Simulation summary

decomposition of surface-bound HCOOH to surface-bound HCOO and H on Rh(111) with 4.0 coadsorbed C atoms per nm², supercell area of 1.01 nm² by harmonic transition-state theory on RPBE//rev-vdW-DF2 -> log10 of the forward rate constant in s⁻¹ (200 °C) 6.6, log10 of the forward rate constant in s⁻¹ (300 °C) 7.7, log10 of the forward rate constant in s⁻¹ (400 °C) 8.4, log10 of the backward rate constant in s⁻¹ (300 °C, per site at unit coverages) 7.4
monoclinic hafnium oxide, F_O-Si_Hf associate, charge +1, at a 3-fold site of O, C1 symmetry, atom: the defect's F, with 2 Hf, 1 O and 1 Si as neighbours by DFT-r2SCAN -> single-atom (Einstein) wavenumber (stiffest axis, with all other atoms held) 380 cm-1, single-atom (Einstein) wavenumber (middle axis, with all other atoms held) 352 cm-1, single-atom (Einstein) wavenumber (softest axis, with all other atoms held) 217 cm-1
amorphous Al2O3 with 7.2 OH per nm², reaction SiMe3(NMe2) → SiMe3* + NMe2* (SiMe3(NMe2) = (dimethylamino)trimethylsilane), 1.11 nm² cell by r2SCAN+rVV10 (remark: this method missed its lab check on barriers; one patch of a glass that a learned potential made; the slab has a lower form) -> activation barrier (from the adsorbed state) 1.39 eV, transition-state energy (relative to the separated reactants) 0.20 eV
Pca2₁ ZrO2 with 6.25% Sc on cation sites and 3.12% F on anion sites, zero stress, single Zr30Sc2O62F2 SQS, lowest-energy unconstrained switching path found, 32 f.u. reversed by HSE06 on r2SCAN+rVV10 geometries (remark: not checked against measurements) -> switching barrier 56.6 meV per formula unit
a shorted capacitor of polar (Pca21) Hf0.5Zr0.5O2 (111) between Ru(0001) electrodes, 6 cation planes thick, ordered alloy, hcp Ru strained to fit the film, abrupt single-domain model, polarization counted from cubic fluorite, with 1/2 H added for each outermost cation at its top interface, at the bottom electrode by PBEsol on r2SCAN+rVV10 geometries (remark: the same calculation in r2SCAN+rVV10 missed its lab check; includes any change in the interface's bonding) -> change in the electron barrier on polarization switching (pointing away from the electrode minus toward it) -0.17 eV
NH3 adsorbed on Si-terminated MnP-type RhSi(011) (axes b < a < c) by rev-vdW-DF2 (remark: this method missed its lab check on binding energies) -> harmonic free energy of adsorption at 10 Pa (200 °C) -0.01 eV, harmonic free energy of adsorption at 10 Pa (300 °C) 0.21 eV, harmonic free energy of adsorption at 10 Pa (400 °C) 0.43 eV
gaseous TiCp2, name: bis(cyclopentadienyl)titanium by PBE0-D3(BJ)//ωB97X-D3(BJ) (remark: the singlet is spin-contaminated, so the true gap is probably about twice this) -> electronic energy of the singlet relative to the triplet 0.26 eV
tantalum iron phosphide TaFeP (space group Pnma, no. 62), r2SCAN-relaxed structure, b < a < c by LAK -> mean Fermi velocity 2.84 ×10⁵ m/s